DFT results

1. MoRu2Ni2 (space group Fmm2): MACE-MPA-0 (machine-learned potential) compression modulus 252 GPa
2. SrCaAuP (space group Cm): PET-OMat-S (machine-learned potential) compression modulus 29 GPa